First-principles data

Al₆PAs₃Sb₂ (P3m1) / DFT (PBE) / E_f: -0.2 eV/atom
Mn3Pd4O6F6 (I-43m) / PBE+U / E_f: -1.5 eV/atom